DFT results

formula & theory & remark & result \\
\hline
interface between HfIr$_{3}$ and AlGaN$_{2}$(0001) & r2SCAN with HSE06 band edges & this method failed its lab check & Schottky barrier height for electrons 0.70 eV; Schottky barrier height for holes 3.49 eV \\
Co$_{2}$AlSi$_{2}$(01-11)/InGaP$_{2}$(100) [zincblende (110)] & r2SCAN+rVV10 with HSE06 band edges & this method failed a lab check: a barrier's change between two metals on one substrate & Schottky barrier height for electrons 1.08 eV; Schottky barrier height for holes 0.70 eV \\
amorphous Al0.5Hf0.5O1.27N0.32 on Si & r2SCAN & a learned potential made the glass; this method failed its lab check & density of the dielectric 6.585 g/cc; high-frequency dielectric constant of the insulator 3.885 \\
SrSi on AlGaAs2(001) & r2SCAN & - & specific interfacial energy -0.56 J m⁻² \\
interface between YSi and InAs(100) & r2SCAN with HSE06 band edges & this method failed a lab check: a barrier's change between two contacts on one III–V crystal; this method failed a lab check: a barrier's change between two nitrides or other such compounds on Si or Ge & Schottky barrier height for electrons -0.60 eV; Schottky barrier height for holes 0.85 eV \\
amorphous Hf0.7Mg0.3O1.7 on 4H-SiC & r2SCAN with hybrid band edges & a learned potential made the glass; this method failed a lab check: barrier for electrons & ΔE$_{c}$ (Hf$_{0.7}$Mg$_{0.3}$O$_{1.7}$ relative to 4H-SiC) 0.881 eV \\
TiPtSn(110)/hexagonal BN(0001) & r2SCAN+rVV10 with HSE06 band edges & - & VBM of TiPtSn relative to BN 2.49 eV; CBM of TiPtSn relative to BN -1.82 eV \\
cubic CdS(110)/polar orthorhombic ZrO$_{2}$(110) & r2SCAN+rVV10 with HSE06 band edges & - & VBM of CdS relative to ZrO$_{2}$ 1.27 eV; CBM of CdS relative to ZrO$_{2}$ -2.12 eV \\
interface between Nb$_{3}$Au$_{2}$ and c-BN(110) & r2SCAN & - & specific interfacial energy 3.63 J m⁻² \\
monolayer ZrNCl on VSe2 & r2SCAN+rVV10 with HSE06 band edges & this method failed a lab check: a barrier's change between two contacts, against spectra & Schottky barrier height for electrons 0.624 eV; Schottky barrier height for holes 2.258 eV \\
TiW(110) [bcc (110)] on rhombohedral LaAlO$_{3}$(10-14) & r2SCAN+rVV10 & - & shortest interfacial contact distance 2.01 Å; interface dipole (ID) 1.47 eV \\
PdCoO$_{2}$(0001) on LuPO$_{4}$(110) & r2SCAN+rVV10 & - & shortest interfacial contact distance 2.05 Å; interface dipole (ID) -0.63 eV \\
Fddd TiGe2(001) on R-3m Bi2Se3(0001) & r2SCAN+rVV10 & this method failed a lab check: work of separation & work of separation 0.65 J m⁻² \\
interface between Ti$_{5}$Sn$_{3}$ and CdS(10-10) & r2SCAN & - & specific interfacial energy -0.50 J m⁻² \\
MgF$_{2}$(110)/Cu$_{2}$CdSnTe$_{4}$(001) & r2SCAN+rVV10 with HSE06 band edges & - & VBM of MgF$_{2}$ relative to Cu$_{2}$CdSnTe$_{4}$ -6.74 eV; CBM of MgF$_{2}$ relative to Cu$_{2}$CdSnTe$_{4}$ 2.38 eV \\
film of Cu(111) on KCl(001) & r2SCAN+rVV10 & this method failed a lab check: a work of adhesion's change between two substrates & work of separation 0.39 J m⁻²; metal–substrate work of adhesion W$_{a}$ (not exceeding 2σ_metal) 0.39 J m⁻²; angle of contact 142 deg \\
BaF$_{2}$(111) on Mo(111) & r2SCAN+rVV10 & this method missed its lab check & film's out-of-plane static permittivity 7.39 \\
Cu$_{3}$Al(001) on NdS(100) & r2SCAN+rVV10 & - & work of separation 1.94 J m⁻²; shortest interfacial contact distance 2.40 Å; work function difference (Cu$_{3}$Al minus NdS) 2.39 eV \\
NbSi on top of HfSiO$_{4}$ & r2SCAN & a learned potential made the glass & Φ$_{m}$,vac (separated metal slab) 4.316 eV; unrelaxed work of separation 0.980 J m⁻² \\
TaN(10-10) [P-6m2] on RbSmS$_{2}$(10-14) & r2SCAN+rVV10 & - & shortest interfacial contact distance 2.33 Å; interface dipole (ID) 1.85 eV \\
AuSn(0001) on AlGaN$_{2}$(100) [wurtzite (11-20)] & r2SCAN+rVV10 & - & shortest interfacial contact distance 2.15 Å; interface dipole (ID) -0.06 eV \\
Pnma YAlO3(001) on Fm-3m TiN(100) & r2SCAN+rVV10 & this method missed its lab check & ion-clamped dielectric constant of the film perpendicular to its plane 3.94 \\
Ti$_{0.6}$Sc$_{0.4}$O$_{1.8}$ in contact with 4H-SiC & r2SCAN & a learned potential made the glass & density of the dielectric 3.397 g/cc; high-frequency dielectric constant of the insulator 4.338 \\
P-6m2 TaN(11-20) on Pnma SrZnO2(001) & r2SCAN+rVV10 with HSE06 band edges & this method failed a lab check: a barrier's change between two metals on one substrate & Schottky barrier height for electrons 0.61 eV; Schottky barrier height for holes 3.25 eV \\
hexagonal Co(10-10) on SrHCl(001) & r2SCAN+rVV10 & this method failed a lab check: work of separation & work of separation 0.65 J m⁻² \\
TiAlN$_{2}$(001) [rock salt (100)] on Ca$_{2}$PI(10-14) & r2SCAN+rVV10 & - & shortest interfacial contact distance 2.55 Å; interface dipole (ID) -0.81 eV \\
monoclinic HfZrO$_{4}$(001) [ferroelectric hafnia (100)]/t-ZrO$_{2}$(001) & r2SCAN+rVV10 with HSE06 band edges & - & VBM of HfZrO$_{4}$ relative to ZrO$_{2}$ 0.33 eV; CBM of HfZrO$_{4}$ relative to ZrO$_{2}$ 0.36 eV \\
LaOF(001) on TiN(100) & r2SCAN+rVV10 & this method missed its lab check & out-of-plane static permittivity of the film's bulk crystal 10.7; optical permittivity ε$_{opt}$ of the film material (bulk crystal, along the film normal) 3.15 \\
Ge(100)/MgSiAs$_{2}$(001), fit 2 & r2SCAN+rVV10 & this method missed its lab check & VBM of Ge relative to MgSiAs$_{2}$ 1.59 eV; CBM of Ge relative to MgSiAs$_{2}$ 0.52 eV \\
FeAs$_{2}$(010)/cubic LaAlO$_{3}$(110) & r2SCAN+rVV10 with HSE06 band edges & - & VBM of FeAs$_{2}$ relative to LaAlO$_{3}$ 2.01 eV; CBM of FeAs$_{2}$ relative to LaAlO$_{3}$ -1.53 eV \\
vertical Cu$_{2}$WS$_{4}$/InSe heterostructure of monolayers & HSE06 with r2SCAN's spin-orbit shift & - & calculated bandgap of InSe 2.388 eV; calculated bandgap of Cu$_{2}$WS$_{4}$ 2.485 eV \\
largely disordered HfZn on top of HfO$_{2}$ & r2SCAN & a learned potential made the glass; this method failed its lab check & effective metal work function 3.618 eV \\